Q: What does r2SCAN give for a Zn atom (bonded to 4 O; 2.60 Å from the defect) at an O vacancy holding one H (charge +1; as H on metal; the missing O was bonded to 2 Ga and 2 Zn; nearest metals Zn at 1.7 Å, Ga at 1.7 Å, Ga at 2.3 Å, Zn at 2.6 Å and Zn at 3.6 Å) in non-crystalline InGaZnO4 (remark: such values missed their lab check; a learned potential made the glass)?
A: The ⁶⁷Zn quadrupole coupling C_Q (eQV_zz/h) is 41.1 MHz and the EFG tensor asymmetry is 0.26.